| crystal | symmetry | case | method | substitutional energy [eV] |
|---|---|---|---|---|
| monoclinic Al6Co5Ru | C2/m, monoclinic | Ni substituting for Co (site 1 of 3), 1 in every 15 substituted | HSE06 hybrid DFT | -0.4 |